{"compound": "rock-salt MgSe", "space_group": "Fm-3m, No. 225", "observed": "MgSe (zinc blende, F-43m): band gap 4.05 eV (300 K)", "method": "DD-r2SCANH", "calculated VBM–CBM gap [eV]": 3.4}